First-principles data

Sr<sub>3</sub>LiSbO<sub>6</sub> (space group R-3c), holes in the valence band by r2SCAN + SOC → thermopower at 300 K for a doping level of 1e+18 cm⁻³ 699 μV/K, thermopower at 300 K for a doping level of 1e+19 cm⁻³ 501 μV/K, thermopower at 300 K for a doping level of 1e+20 cm⁻³ 305 μV/K, thermopower at 300 K for a doping level of 1e+21 cm⁻³ 126 μV/K
SnCdCu<sub>2</sub>TeSe<sub>3</sub> (space group Cm), electrons in the conduction band by r2SCAN + SOC (remark: The undoped crystal's own electrons and holes change the coefficient by 10 μV/K or more up to 10¹⁸ per cm³ at 300 K, up to 10¹⁹ at 600 K and up to 10¹⁹ at 900 K, and the second set's often at heavier doping and lower temperature too. Those values hang on the gap, and on giving electrons and holes the same relaxation time. r2SCAN usually makes a gap too narrow. HSE06 gives these bands a gap of 0.53 eV) → thermopower at 300 K for a doping level of 1e+18 cm⁻³ -90 μV/K, thermopower at 300 K for a doping level of 1e+19 cm⁻³ -75 μV/K, thermopower at 300 K for a doping level of 1e+20 cm⁻³ -44 μV/K
Sn<sub>2</sub>Ag<sub>3</sub>Ge<sub>3</sub>P<sub>6</sub> (space group I-43m), electrons in the conduction band by r2SCAN + SOC (remark: The undoped crystal's own electrons and holes change the coefficient by 10 μV/K or more up to 10¹⁸ per cm³ at 300 K, up to 10¹⁹ at 600 K and up to 10²⁰ at 900 K, and the second set's often at heavier doping and lower temperature too. Those values hang on the gap, and on giving electrons and holes the same relaxation time. r2SCAN usually makes a gap too narrow. HSE06 gives these bands a gap of 0.49 eV) → thermopower at 300 K for a doping level of 1e+18 cm⁻³ -442 μV/K, thermopower at 300 K for a doping level of 1e+19 cm⁻³ -260 μV/K, thermopower at 300 K for a doping level of 1e+20 cm⁻³ -102 μV/K, thermopower at 300 K for a doping level of 1e+21 cm⁻³ -40 μV/K
SrBa<sub>2</sub>SeO<sub>6</sub> (space group Fm-3m), electrons in the conduction band by HSE06 + SOC → thermopower at 300 K for a doping level of 1e+18 cm⁻³ -399 μV/K, thermopower at 300 K for a doping level of 1e+19 cm⁻³ -209 μV/K, thermopower at 300 K for a doping level of 1e+20 cm⁻³ -69 μV/K, thermopower at 300 K for a doping level of 1e+21 cm⁻³ -44 μV/K
RuTaSb (space group F-43m), electrons in the conduction band by r2SCAN + SOC (remark: The undoped crystal's own electrons and holes change the coefficient by 10 μV/K or more up to 10¹⁸ per cm³ at 900 K, and the second set's often at heavier doping and lower temperature too. Those values hang on the gap, and on giving electrons and holes the same relaxation time. HSE06 gives these bands a gap of 1.27 eV) → thermopower at 300 K for a doping level of 1e+18 cm⁻³ -449 μV/K, thermopower at 300 K for a doping level of 1e+19 cm⁻³ -256 μV/K, thermopower at 300 K for a doping level of 1e+20 cm⁻³ -95 μV/K, thermopower at 300 K for a doping level of 1e+21 cm⁻³ -38 μV/K
W2Se3S (space group P-6m2), holes by r2SCAN + SOC (remark: The undoped crystal's own electrons and holes change the coefficient by 10 μV/K or more up to 10¹⁸ per cm³ at 600 K and up to 10¹⁹ at 900 K, and the second set's often at heavier doping and lower temperature too. Those values, of which some even have their sign reversed, hang on the gap, and on giving electrons and holes the same relaxation time. r2SCAN usually makes a gap too narrow. HSE06 gives these bands a gap of 0.77 eV) → thermopower at 300 K for a doping level of 1e+18 cm⁻³ 538 μV/K, thermopower at 300 K for a doping level of 1e+19 cm⁻³ 341 μV/K, thermopower at 300 K for a doping level of 1e+20 cm⁻³ 156 μV/K, thermopower at 300 K for a doping level of 1e+21 cm⁻³ 30 μV/K
ordered Mg<sub>0.5</sub>Hg<sub>0.5</sub>Se<sub>0.5</sub>S<sub>0.5</sub> (space group R3m), electrons in the conduction band by r2SCAN + SOC (remark: The undoped crystal's own electrons and holes change the coefficient by 10 μV/K or more up to 10¹⁸ per cm³ at 900 K, and the second set's often at heavier doping and lower temperature too. Those values hang on the gap, and on giving electrons and holes the same relaxation time. r2SCAN usually makes a gap too narrow. HSE06 gives these bands a gap of 1.12 eV) → thermopower at 300 K for a doping level of 1e+18 cm⁻³ -218 μV/K, thermopower at 300 K for a doping level of 1e+19 cm⁻³ -75 μV/K, thermopower at 300 K for a doping level of 1e+20 cm⁻³ -23 μV/K
InAgBaF<sub>6</sub> (space group P312), holes in the valence band by HSE06 + SOC (remark: The holes are so heavy that they may hop rather than move in bands, which the calculation assumes) → thermopower at 300 K for a doping level of 1e+18 cm⁻³ 832 μV/K, thermopower at 300 K for a doping level of 1e+19 cm⁻³ 634 μV/K, thermopower at 300 K for a doping level of 1e+20 cm⁻³ 436 μV/K, thermopower at 300 K for a doping level of 1e+21 cm⁻³ 237 μV/K
CaAl2Si2-type Cd<sub>2</sub>BaAs<sub>2</sub> (space group P-3m1), holes in the valence band by HSE06 + SOC → thermopower at 300 K for a doping level of 1e+18 cm⁻³ 368 μV/K, thermopower at 300 K for a doping level of 1e+19 cm⁻³ 205 μV/K, thermopower at 300 K for a doping level of 1e+20 cm⁻³ 88 μV/K, thermopower at 300 K for a doping level of 1e+21 cm⁻³ 36 μV/K
MoO3 (space group Pna21), holes by HSE06 + SOC → thermopower at 300 K for a doping level of 1e+18 cm⁻³ 771 μV/K, thermopower at 300 K for a doping level of 1e+19 cm⁻³ 573 μV/K, thermopower at 300 K for a doping level of 1e+20 cm⁻³ 378 μV/K, thermopower at 300 K for a doping level of 1e+21 cm⁻³ 197 μV/K
SrBr<sub>2</sub> (space group Pnma), electrons in the conduction band by r2SCAN + SOC → thermopower at 300 K for a doping level of 1e+18 cm⁻³ -355 μV/K, thermopower at 300 K for a doping level of 1e+19 cm⁻³ -170 μV/K, thermopower at 300 K for a doping level of 1e+20 cm⁻³ -49 μV/K, thermopower at 300 K for a doping level of 1e+21 cm⁻³ -66 μV/K
GaSc<sub>3</sub>C (space group Pm-3m), holes in the valence band by HSE06 + SOC → thermopower at 300 K for a doping level of 1e+18 cm⁻³ -31 μV/K, thermopower at 300 K for a doping level of 1e+19 cm⁻³ -30 μV/K, thermopower at 300 K for a doping level of 1e+20 cm⁻³ -5 μV/K, thermopower at 300 K for a doping level of 1e+21 cm⁻³ 41 μV/K
anti-Ruddlesden-Popper Ca4Sb2O (space group I4/mmm), holes by r2SCAN + SOC → thermopower at 300 K for a doping level of 1e+18 cm⁻³ 429 μV/K, thermopower at 300 K for a doping level of 1e+19 cm⁻³ 237 μV/K, thermopower at 300 K for a doping level of 1e+20 cm⁻³ 85 μV/K, thermopower at 300 K for a doping level of 1e+21 cm⁻³ 23 μV/K
Ba<sub>4</sub>SbPO (space group I4mm), holes in the valence band by r2SCAN + SOC (remark: The undoped crystal's own electrons and holes change the coefficient by 10 μV/K or more up to 10¹⁸ per cm³ at 900 K, and the second set's often at heavier doping and lower temperature too. Those values hang on the gap, and on giving electrons and holes the same relaxation time. r2SCAN usually makes a gap too narrow. HSE06 gives these bands a gap of 1.07 eV) → thermopower at 300 K for a doping level of 1e+18 cm⁻³ 386 μV/K, thermopower at 300 K for a doping level of 1e+19 cm⁻³ 199 μV/K, thermopower at 300 K for a doping level of 1e+20 cm⁻³ 71 μV/K, thermopower at 300 K for a doping level of 1e+21 cm⁻³ 41 μV/K
PdP<sub>2</sub> (space group C2/c), electrons in the conduction band by HSE06 + SOC → thermopower at 300 K for a doping level of 1e+18 cm⁻³ -412 μV/K, thermopower at 300 K for a doping level of 1e+19 cm⁻³ -224 μV/K, thermopower at 300 K for a doping level of 1e+20 cm⁻³ -91 μV/K, thermopower at 300 K for a doping level of 1e+21 cm⁻³ -40 μV/K
TaLiO<sub>2</sub> (space group P6<sub>3</sub>/mmc), holes in the valence band by HSE06 + SOC → thermopower at 300 K for a doping level of 1e+18 cm⁻³ 448 μV/K, thermopower at 300 K for a doping level of 1e+19 cm⁻³ 254 μV/K, thermopower at 300 K for a doping level of 1e+20 cm⁻³ 97 μV/K, thermopower at 300 K for a doping level of 1e+21 cm⁻³ 31 μV/K
chalcopyrite MgSiAs2 (space group I-42d), holes by r2SCAN + SOC → thermopower at 300 K for a doping level of 1e+18 cm⁻³ 381 μV/K, thermopower at 300 K for a doping level of 1e+19 cm⁻³ 206 μV/K, thermopower at 300 K for a doping level of 1e+20 cm⁻³ 118 μV/K, thermopower at 300 K for a doping level of 1e+21 cm⁻³ 68 μV/K
AgHgAsS3 (space group Cc), electrons by r2SCAN + SOC → thermopower at 300 K for a doping level of 1e+18 cm⁻³ -448 μV/K, thermopower at 300 K for a doping level of 1e+19 cm⁻³ -253 μV/K, thermopower at 300 K for a doping level of 1e+20 cm⁻³ -87 μV/K, thermopower at 300 K for a doping level of 1e+21 cm⁻³ -32 μV/K
Cs2AgSbCl6 double perovskite (space group Fm-3m), electrons by r2SCAN + SOC → thermopower at 300 K for a doping level of 1e+18 cm⁻³ -488 μV/K, thermopower at 300 K for a doping level of 1e+19 cm⁻³ -292 μV/K, thermopower at 300 K for a doping level of 1e+20 cm⁻³ -119 μV/K, thermopower at 300 K for a doping level of 1e+21 cm⁻³ -29 μV/K
Al<sub>4</sub>GaAgS<sub>8</sub> (space group P-42m), electrons in the conduction band by r2SCAN + SOC → thermopower at 300 K for a doping level of 1e+18 cm⁻³ -442 μV/K, thermopower at 300 K for a doping level of 1e+19 cm⁻³ -252 μV/K, thermopower at 300 K for a doping level of 1e+20 cm⁻³ -108 μV/K, thermopower at 300 K for a doping level of 1e+21 cm⁻³ -67 μV/K
cinnabar HgTe, holes in the valence band by r2SCAN + SOC (remark: The undoped crystal's own electrons and holes change the coefficient by 10 μV/K or more up to 10¹⁸ per cm³ at 600 K and up to 10¹⁹ at 900 K, and the second set's often at heavier doping and lower temperature too. Those values, of which some even have their sign reversed, hang on the gap, and on giving electrons and holes the same relaxation time. r2SCAN usually makes a gap too narrow. HSE06 gives these bands a gap of 0.89 eV) → thermopower at 300 K for a doping level of 1e+18 cm⁻³ 550 μV/K, thermopower at 300 K for a doping level of 1e+19 cm⁻³ 352 μV/K, thermopower at 300 K for a doping level of 1e+20 cm⁻³ 161 μV/K, thermopower at 300 K for a doping level of 1e+21 cm⁻³ 48 μV/K
BiAgSr<sub>2</sub> (space group Fm-3m), holes in the valence band by r2SCAN + SOC (remark: The undoped crystal's own electrons and holes change the coefficient by 10 μV/K or more up to 10¹⁹ per cm³ at 300 K, up to 10²⁰ at 600 K and up to 10²⁰ at 900 K, and the second set's often at heavier doping and lower temperature too. Those values, of which some even have their sign reversed, hang on the gap, and on giving electrons and holes the same relaxation time. r2SCAN usually makes a gap too narrow. HSE06 gives these bands a gap of 0.04 eV) → thermopower at 300 K for a doping level of 1e+18 cm⁻³ 12 μV/K, thermopower at 300 K for a doping level of 1e+19 cm⁻³ 123 μV/K, thermopower at 300 K for a doping level of 1e+20 cm⁻³ 71 μV/K, thermopower at 300 K for a doping level of 1e+21 cm⁻³ 38 μV/K
Ba2MgSi2O7 (space group P-421m), holes by r2SCAN + SOC (remark: The holes are so heavy that they may hop rather than move in bands, which the calculation assumes) → thermopower at 300 K for a doping level of 1e+18 cm⁻³ 779 μV/K, thermopower at 300 K for a doping level of 1e+19 cm⁻³ 581 μV/K, thermopower at 300 K for a doping level of 1e+20 cm⁻³ 382 μV/K, thermopower at 300 K for a doping level of 1e+21 cm⁻³ 182 μV/K
B2 RuTi (space group Pm-3m), electrons in the conduction band by r2SCAN + SOC (remark: The undoped crystal's own electrons and holes change the coefficient by 10 μV/K or more up to 10²¹ per cm³ at 300 K, up to 10²¹ at 600 K and up to 10²¹ at 900 K, and the second set's often at heavier doping and lower temperature too. Those values, of which some even have their sign reversed, hang on the overlap, and on giving electrons and holes the same relaxation time. HSE06 gives these bands no gap) → thermopower at 300 K for a doping level of 1e+18 cm⁻³ 3 μV/K, thermopower at 300 K for a doping level of 1e+19 cm⁻³ 3 μV/K, thermopower at 300 K for a doping level of 1e+20 cm⁻³ 3 μV/K, thermopower at 300 K for a doping level of 1e+21 cm⁻³ 3 μV/K
ZnC<sub>4</sub>N<sub>2</sub>H<sub>4</sub>I<sub>2</sub> (space group P2<sub>1</sub>/m), electrons in the conduction band by HSE06 + SOC → thermopower at 300 K for a doping level of 1e+18 cm⁻³ -670 μV/K, thermopower at 300 K for a doping level of 1e+19 cm⁻³ -472 μV/K, thermopower at 300 K for a doping level of 1e+20 cm⁻³ -276 μV/K, thermopower at 300 K for a doping level of 1e+21 cm⁻³ -96 μV/K
TlIn3S5 (space group C2/m), electrons by HSE06 + SOC → thermopower at 300 K for a doping level of 1e+18 cm⁻³ -490 μV/K, thermopower at 300 K for a doping level of 1e+19 cm⁻³ -298 μV/K, thermopower at 300 K for a doping level of 1e+20 cm⁻³ -142 μV/K, thermopower at 300 K for a doping level of 1e+21 cm⁻³ -53 μV/K
(H3O)2ZrF6 (space group C2/c), holes by r2SCAN + SOC (remark: The holes are so heavy that they may hop rather than move in bands, which the calculation assumes) → thermopower at 300 K for a doping level of 1e+18 cm⁻³ 844 μV/K, thermopower at 300 K for a doping level of 1e+19 cm⁻³ 645 μV/K, thermopower at 300 K for a doping level of 1e+20 cm⁻³ 447 μV/K, thermopower at 300 K for a doping level of 1e+21 cm⁻³ 247 μV/K
perovskite ZnNaF<sub>3</sub>, electrons in the conduction band by HSE06 + SOC → thermopower at 300 K for a doping level of 1e+18 cm⁻³ -403 μV/K, thermopower at 300 K for a doping level of 1e+19 cm⁻³ -212 μV/K, thermopower at 300 K for a doping level of 1e+20 cm⁻³ -68 μV/K
NdNaS<sub>2</sub> (space group R-3m), holes in the valence band by r2SCAN + SOC → thermopower at 300 K for a doping level of 1e+18 cm⁻³ 650 μV/K, thermopower at 300 K for a doping level of 1e+19 cm⁻³ 451 μV/K, thermopower at 300 K for a doping level of 1e+20 cm⁻³ 255 μV/K, thermopower at 300 K for a doping level of 1e+21 cm⁻³ 88 μV/K
Cd(C4H3N2Cl)2(SCN)2 (space group P-1), electrons by HSE06 + SOC → thermopower at 300 K for a doping level of 1e+18 cm⁻³ -634 μV/K, thermopower at 300 K for a doping level of 1e+19 cm⁻³ -436 μV/K, thermopower at 300 K for a doping level of 1e+20 cm⁻³ -240 μV/K, thermopower at 300 K for a doping level of 1e+21 cm⁻³ -68 μV/K
antiferroelectric NaCN (space group Pmmn), electrons in the conduction band by r2SCAN + SOC → thermopower at 300 K for a doping level of 1e+18 cm⁻³ -749 μV/K, thermopower at 300 K for a doping level of 1e+19 cm⁻³ -551 μV/K, thermopower at 300 K for a doping level of 1e+20 cm⁻³ -353 μV/K, thermopower at 300 K for a doping level of 1e+21 cm⁻³ -159 μV/K
X2-Lu2SiO5 (space group C2/c), holes by HSE06 + SOC → thermopower at 300 K for a doping level of 1e+18 cm⁻³ 734 μV/K, thermopower at 300 K for a doping level of 1e+19 cm⁻³ 535 μV/K, thermopower at 300 K for a doping level of 1e+20 cm⁻³ 336 μV/K, thermopower at 300 K for a doping level of 1e+21 cm⁻³ 132 μV/K